Zr3Si3P8 [P-6, no. 174] | PET-OMAD-S (machine-learned potential) | enthalpy of formation -0.2 eV per atom
molybdenum aluminum silicide Mo6AlSi [Pm-3, no. 200] | SevenNet-l3i5 (machine-learned potential) | enthalpy of formation -0.3 eV per atom
ordered Ta0.5Nb0.5Sb [Imm2, no. 44] | r²SCAN | enthalpy of formation -0.1 eV per atom
Hg4S2SeTe [P3m1], P3m1 order with 30% unlike pairs | MACE-MPA-0 (machine-learned potential) | enthalpy of formation -0.1 eV per atom